formula; space group; system; theory; remark; result
hexagonal Mo₃Ta₄; No. 191; -; DFT-PBEsol; -; "second-order elastic constant C33 378.1 GPa; second-order elastic constant C44 43.22 GPa; Poisson's ratio (Hill) 0.376; v_L (polycrystal) 4.745 km s⁻¹; aggregate shear-wave velocity V_S 2.113 km s⁻¹; Debye temperature derived from elastic moduli 275.6 K"
Al4PAs3; Pm; -; PBEsol+D3; -; enthalpy of formation -0.47 eV atom⁻¹
monoclinic Mg₂Sr₃BaP₄; No. 8; -; DFT-HSE06; doubtful: it includes the strain energy of another functional's geometry; ΔE_mix vs. Cmc21 Ba₂MgP₂ and Cmc21 Sr₂MgP₂ 16.83 meV atom⁻¹
orthorhombic Ga₂InAlAs₃Sb; No. 38; (001) plane strained biaxially by +4.5%; r²SCAN+SOC; doubtful: the gap is so narrow that the bands may be crossed or inverted; calculated E_g (direct) 0.020 eV